Computed values

Compound, Space group, System, Functional, Remark, Result
Ta2GaCl6, C2/m, -, rev-vdW-DF2, -, density of states within about 0.2 eV of the Fermi level 0.177 states/eV per atom
ordered Sn₀.₅Ge₀.₅O₂, P2₁/c, -, r2SCAN, -, formation energy -1.85 eV/atom
CrSiO₃, Pmma, uud state, LDA, doubtful: it relaxed to a cell whose proportions differ from the given one's by over 8%, calculated band gap 1.01 eV
Cd2InVAs4, I-4, +0.75% biaxial strain in the (001) plane, HSE06, "doubtful: the k-points may have missed a band edge, or a crossing of bands", calculated band gap 0.57 eV